Computed values

| crystal | symmetry | case | method | peak n-type ZT at 900 K with the lattice thermal conductivity scaled from 300 K |
|---|---|---|---|---|
| Mg6Se5S | C2/m, no. 12 | - | derived from AMSET without the carriers' screening of phonons (r2SCAN's bands fitted to HSE06's, with spin-orbit coupling), and from the phonons' Boltzmann equation (r2SCAN) | 0.454 |
| stillwellite-type BaBAsO5 | - | - | derived from AMSET without the carriers' screening of phonons (r2SCAN's bands fitted to HSE06's, with spin-orbit coupling), and from the phonons' Boltzmann equation (r2SCAN) | 0.191 |
| ordered BeTe0.75Se0.25 | I-42m, no. 121 | temperature: 300 | derived from AMSET without the carriers' screening of phonons (r2SCAN's bands fitted to HSE06's, with spin-orbit coupling), and from the phonons' Boltzmann equation (r2SCAN+rVV10) | 0.205 |
| LaVO4 | P21/c, no. 14 | temperature: 300 | derived from AMSET without the carriers' screening of phonons (r2SCAN's bands fitted to HSE06's, with spin-orbit coupling), and from the phonons' Boltzmann equation (r2SCAN) | 0.065 |
| Y3GaO6 | Cmc21 | - | derived from AMSET without the carriers' screening of phonons (r2SCAN's bands fitted to HSE06's, with spin-orbit coupling), and from the phonons' Boltzmann equation (r2SCAN) | 0.0759 |
| ScNbO2(SeO3)2 | P21/c, no. 14 | - | derived from AMSET without the carriers' screening of phonons (r2SCAN's bands fitted to HSE06's, with spin-orbit coupling), and from the phonons' Boltzmann equation (r2SCAN) | 0.0216 |
| B2CS | I-42d, no. 122 | - | derived from AMSET without the carriers' screening of phonons (r2SCAN's bands fitted to HSE06's, with spin-orbit coupling), and from the phonons' Boltzmann equation (r2SCAN) | 0.071 |
| Mg2SnGeN4 | Pmn21, no. 31 | - | derived from AMSET without the carriers' screening of phonons (r2SCAN's bands fitted to HSE06's, with spin-orbit coupling), and from the phonons' Boltzmann equation (r2SCAN) | 0.0234 |